crystal  system  functional  remark  result
isolated neutral Ag–In diatomic system  lowest state found, referenced to the free atoms  scalar-relativistic Hartree-Fock  not checked against measurements  interaction energy (1.4 Å apart) 49.47 eV; interaction energy (1.5 Å apart) 32.12 eV; interaction energy (1.6 Å apart) 20.91 eV; interaction energy (1.8 Å apart) 8.848 eV; interaction energy (2 Å apart) 3.644 eV; interaction energy (2.2 Å apart) 1.247 eV
(OH + H)/Ge(100)-(2×1) with one pair on every dimer and all pairs oriented alike along the row  band of the torsion of OH bonded to Ge (the higher in wavenumber of 2 such; one mode per cell) at the reacting site after the step O-H* + Hf(NEtMe)4 → O-Hf(NEtMe)3* + HNEtMe, 1.3 nm² surface cell  r2SCAN+rVV10  not checked against measurements; this method's intensities are noisy on Si and Ge, and weak ones by twofold or more; the product may have lower forms  infrared intensity (per cell, field normal to the surface) 0.2 km/mol
Br on N's site in free-standing monolayer h-BN  -  r2SCAN+rVV10  a lower bound, as the guest's own compounds aren't counted; not checked against measurements  formation energy when neutral (B-rich, with Br from solid Br) 2.72 eV; formation energy when neutral (N-rich, with Br from solid Br) 5.41 eV
sinoite (disilicon dinitride oxide)  silicon-site cobalt (Co_Si), ground-state structure at each charge state q  r2SCAN  not checked against measurements  relaxation volume (charge 0) 7.0 Å³
N_O with added H near the a-HfO2/a-InGaZn4O7 interface  2.7 Å deep in a-InGaZn4O7, measured from interface 1  TASK  one site in one model; shallow levels aren't counted; the passivant doesn't stay bonded at the defect; includes a wider rearrangement of the stack  stable charge with the Fermi level at the VBM of amorphous InGaZn4O7 4 e; stable charge with the Fermi level at the CBM of amorphous InGaZn4O7 0.00 e
bare amorphous Al2O3  reaction MoOCl4 → MoOCl3* + Cl*, 1.11 nm² cell, gas at 10 Pa  transition-state theory on rev-vdW-DF2//r2SCAN+rVV10  this method missed its lab check on sticking probabilities; one patch of a glass that a learned potential made; the adsorbed molecule has a nearly broken bond  Arrhenius activation energy of the reaction from the adsorbed state (250 °C) 0.81 eV; log10 of the rate constant of the reaction from the adsorbed state in s⁻¹ (250 °C) 5.1
bare TiN(100) versus amorphous SiO2 with 4.1 OH per nm²  initial uptake of bis(cyclopentadienyl)dihydridomolybdenum after the inhibitor bis(dimethylamino)dimethylsilane (100 Pa; a full layer wherever it stays), precursor at 10 Pa  transition-state theory on r2SCAN+rVV10 (no better than guessing on published processes)  this method missed its lab check on sticking probabilities; first steps on ideal surfaces, not a film's selectivity; one patch of a glass that a learned potential made; the slab has a lower form; this approach missed its lab check on selectivity; uptake on SiO2 is rough; uptake on TiN(100) may be too low  log10 of the uptake rate on TiN(100) over that on SiO2 (150 °C) 10.7; log10 of the uptake rate on TiN(100) over that on SiO2 (250 °C) 8.6; log10 of the uptake rate on TiN(100) over that on SiO2 (350 °C) 23.1
Ru at the Σ5 (001) twist grain boundary in fcc Cu  substituted for Cu where the boundary is most open, one solute atom per 0.64 nm² of grain boundary  r2SCAN  this method missed its lab check  segregation energy from a substitutional site in bulk Cu (negative if bound) -0.08 eV
amorphous InGaZnO4 (cooled at 3 K/ps)  O atom (bonded to 3 Ga; 3.82 Å from the defect) at interstitial H (charge -1; as H on metal; nearest metals Zn at 1.7 Å, In at 1.8 Å, In at 2.8 Å, Ga at 3.3 Å and Zn at 3.5 Å)  r2SCAN  not checked against measurements; a learned potential made the glass; usually not the lowest form at this charge; without the cell's charged background, about 0.2 eV higher per unit of positive charge; with the core hole its sign may differ  initial-state O 1s binding-energy shift (relative to its element's mean in the defect-free film) 0.50 eV; initial-state O 1s binding-energy shift (relative to the same atom without the defect) -0.02 eV
a Ge dangling bond (backed by three Ge) near the interface of GeO2 on Ge(001)  1.5 Å into the Ge from interface 2, total charge 0, reaction: Ge• + H2 → Ge-H + H  LC-ωPBE  one path at one site in one model; the released atom ends up bonded, not free; more than one step, with one saddle converged; not checked against measurements  forward barrier 1.55 eV
[Cu(C3H2O4)(H2O)2]⁻(aq)  T-shaped, singlet, ligand bound by 1 carboxyl O; ligand, in any protonation state: malonate  ωB97M-V/SMD//B3LYP-D4 with no outer waters  -  HOMO energy -8.464 eV; LUMO energy (may be a diffuse state) 0.632 eV; continuum solvation energy -389.3 kJ/mol; dipole moment (about the center of mass) 21.09 D
clean Ru(0001) surface  reaction Ru(EtCp)2 → C14H17Ru* + H* (by C-H scission; Ru(EtCp)2 = bis(ethylcyclopentadienyl)ruthenium) at a full inhibitor layer of benzaldehyde (bound by benzaldehyde → C7H5O* + ½ H2; 2.5 per nm²), surface cell area 1.57 nm²  r2SCAN+rVV10  the inhibitors move aside, over an unknown barrier  Bader charge of the reacting Ru atom at the transition state 0.13 e; Bader charge of the reacting C atom at the transition state -0.25 e; Bader charge of the reacting H atom at the transition state -0.03 e
van der Waals heterostructure of monolayer BN on polar monolayer Ga2Se3 (α-In2Se3 structure)  √7×√7 on √3×√3 cells, rotated by 11°, the polar layer strained to fit, the polar layer's dipole away from BN, which lies on its sixfold side  r2SCAN+rVV10  not checked against measurements  valence band offset (BN's edge minus the polar layer's) 0.225 eV; valence band edge of BN relative to the vacuum below the polar layer -4.976 eV; conduction band offset (BN's edge minus the polar layer's) 4.199 eV; conduction band edge of BN relative to the vacuum below the polar layer 0.394 eV
β-Si3N4(0001) with 6.0 Si-H and 6.0 NH per nm²  band of the bend of SiH bonded to three N (mixed with the antisymmetric Si-N stretch of NH bonded to two Si; the higher in wavenumber of 2 such; 3 modes per cell), 1.5 nm² surface cell  rev-vdW-DF2  not checked against measurements; less sure, as it couples to atoms that were held  infrared intensity (per cell, field normal to the surface) 33 km/mol
crystalline Al(C7H13N)Cl2H (C7H13N SMILES: C1CN2CCC1CC2)  molecular crystal, space group P21/c, hypothetical packing copied from the Ga analogue  rev-vdW-DF2  this method missed its lab check on differences between like compounds  change in zero-point energy on sublimation -1.7 kJ/mol
GaN (P63mc) at a doping level of 1.2×10²¹ cm⁻³ (2.78% substitution of N by Si)  non-SOC calculation, ordered array of neutral impurities, host at its undoped r2SCAN lattice constants  r2SCAN  not checked against measurements  shift of the conduction band edge on doping (aligned at the host's cores) 0.119 eV; spectral weight kept by the conduction band edge 93 %; share of the conduction band edge on Si 0.9 %; spin splitting of the conduction band edge (minority minus majority) 0.017 eV